r²SCAN run on Ba2Sr2Ga3 (space group C2/m, No. 12) finished: R at λ = 450 nm = 49 %, R at λ = 550 nm = 53 %, R at λ = 633 nm = 56 %, R at λ = 650 nm = 57 %
r²SCAN run on YbBeH4 (space group C2/c) finished: R at λ = 450 nm = 13 %, R at λ = 550 nm = 18 %, R at λ = 633 nm = 16 %, R at λ = 650 nm = 16 %
r²SCAN run on Y3PN5 (space group I4/mcm, No. 140) finished: R at λ = 450 nm = 16 %, R at λ = 550 nm = 14 %, R at λ = 633 nm = 10 %, R at λ = 650 nm = 9 %
r²SCAN run on Mg5Ag4Zn (space group P4/mmm) finished: R at λ = 450 nm = 83 %, R at λ = 550 nm = 81 %, R at λ = 633 nm = 79 %, R at λ = 650 nm = 81 %
r²SCAN run on CaY2Pt9 (space group R-3m, No. 166) finished: R at λ = 450 nm = 55 %, R at λ = 550 nm = 60 %, R at λ = 633 nm = 62 %, R at λ = 650 nm = 62 %
r²SCAN run on ZrGaAl (space group P-6m2, No. 187) finished: R at λ = 450 nm = 46 %, R at λ = 550 nm = 49 %, R at λ = 633 nm = 48 %, R at λ = 650 nm = 48 %
r²SCAN run on NbV2Ir (space group P42/mmc, No. 131) finished: R at λ = 450 nm = 63 %, R at λ = 550 nm = 67 %, R at λ = 633 nm = 66 %, R at λ = 650 nm = 66 %
r²SCAN run on Mg4Au2Sn (space group R-3m, No. 166) finished: R at λ = 450 nm = 76 %, R at λ = 550 nm = 76 %, R at λ = 633 nm = 69 %, R at λ = 650 nm = 69 %
r²SCAN run on MgCuZn (space group Imma, No. 74) finished: R at λ = 450 nm = 61 %, R at λ = 550 nm = 71 %, R at λ = 633 nm = 74 %, R at λ = 650 nm = 75 %
r²SCAN run on BaMgIn2 (space group R-3m, No. 166) finished: R at λ = 450 nm = 59 %, R at λ = 550 nm = 49 %, R at λ = 633 nm = 56 %, R at λ = 650 nm = 57 %
r²SCAN run on SrRh2GaGe (space group P4/nmm, No. 129) finished: R at λ = 450 nm = 52 %, R at λ = 550 nm = 55 %, R at λ = 633 nm = 57 %, R at λ = 650 nm = 59 %
r²SCAN run on TaNb2Zn (space group P4mm) finished: R at λ = 450 nm = 54 %, R at λ = 550 nm = 59 %, R at λ = 633 nm = 62 %, R at λ = 650 nm = 62 %
r2SCAN+U run on Sr4FeSnO8 (space group P4/mmm, No. 123) finished: R at λ = 450 nm = 18 %, R at λ = 550 nm = 14 %, R at λ = 633 nm = 13 %, R at λ = 650 nm = 13 %
r²SCAN run on Mg5PtIn (space group P4/mmm) finished: R at λ = 450 nm = 68 %, R at λ = 550 nm = 70 %, R at λ = 633 nm = 67 %, R at λ = 650 nm = 66 %
r²SCAN run on Zr3Al3N (space group Fd-3m, No. 227) finished: R at λ = 450 nm = 46 %, R at λ = 550 nm = 46 %, R at λ = 633 nm = 45 %, R at λ = 650 nm = 45 %
r²SCAN run on Hf2NbSi2 (space group P4/mbm, No. 127) finished: R at λ = 450 nm = 45 %, R at λ = 550 nm = 47 %, R at λ = 633 nm = 49 %, R at λ = 650 nm = 49 %
r²SCAN run on In (space group Im-3m) finished: R at λ = 450 nm = 92 %, R at λ = 550 nm = 93 %, R at λ = 633 nm = 93 %, R at λ = 650 nm = 93 %
r²SCAN run on LaZrIr (space group P4/nmm) finished: R at λ = 450 nm = 45 %, R at λ = 550 nm = 43 %, R at λ = 633 nm = 51 %, R at λ = 650 nm = 51 %
r²SCAN run on La2Rh4PdGe3 (space group P-4m2, No. 115) finished: R at λ = 450 nm = 47 %, R at λ = 550 nm = 53 %, R at λ = 633 nm = 56 %, R at λ = 650 nm = 56 %
r²SCAN run on Sc6FeS2 (space group P-62m, No. 189) finished: R at λ = 450 nm = 44 %, R at λ = 550 nm = 48 %, R at λ = 633 nm = 50 %, R at λ = 650 nm = 50 %
r²SCAN run on Mn3Fe (space group I4/mmm, No. 139) finished: R at λ = 450 nm = 55 %, R at λ = 550 nm = 56 %, R at λ = 633 nm = 57 %, R at λ = 650 nm = 58 %
r2SCAN+rVV10 run on Ba2Au2BiAs (space group P-6m2, No. 187) finished: R at λ = 450 nm = 41 %, R at λ = 550 nm = 49 %, R at λ = 633 nm = 48 %, R at λ = 650 nm = 48 %
r2SCAN+rVV10 run on La2N (space group P-3m1) finished: R at λ = 450 nm = 16 %, R at λ = 550 nm = 42 %, R at λ = 633 nm = 53 %, R at λ = 650 nm = 53 %
r²SCAN run on TiRh8Sn2 (space group Immm) finished: R at λ = 450 nm = 65 %, R at λ = 550 nm = 63 %, R at λ = 633 nm = 67 %, R at λ = 650 nm = 67 %